Simulation summary

TiWMo2Si8 [I-4m2] by PET-OMAD-S (machine-learned potential) => K$_{0}$ 185 GPa